1. Au2 Pt3 Rh3 Zn4 in I4/mmm, #139: LDA density of states within about 0.4 eV of the Fermi level 0.728 states/eV per atom
2. Co1 Cr1 Si1 Ti1 in F-43m, #216, on the lattice of CrMnCoSi: PBEsol net moment 0.2 μB/atom
3. Ag2 Cl4 Zn1 in I-42m, #121: GFN1-xTB (tight binding) lowest optical phonon at the zone centre (negative if imaginary) 40.90 cm⁻¹
4. SrCdSn2P4 in I-4: MN15-L hole mass (harmonic mean over directions) 0.332 m_e